Computed values

crystal, theory, maximum principal-axis Born charge Z* for W [e]
γ-WFe2O6, derived from Berry phases for the Born charges (r2SCAN+U), 8.82